First-principles data

Formula	Case	Theory	Remark	O K-edge onset energy relative to that of the same atom in the defect-free cell [eV]	Change in oxygen K-edge X-ray absorption centroid energy from that of the same atom without the defect [eV]
amorphous InGaZnO₄ cooled from the melt at 3 K/ps	O atom (neighbours Ga at 1.88 Å (which has 4 O), Ga at 1.94 Å (4 O), Zn at 2.18 Å (4 O), In at 2.31 Å (5 O); 2.68 Å from the defect) at an O vacancy (charge +2; the missing O was bonded to 1 In, 2 Ga and 1 Zn; nearest metals In at 2.2 Å, Zn at 2.4 Å, Ga at 2.5 Å, Ga at 2.8 Å and In at 3.1 Å)	LAK with a full core hole on r²SCAN geometries	such values missed their lab check; a learned potential made the glass	-0.06	-0.04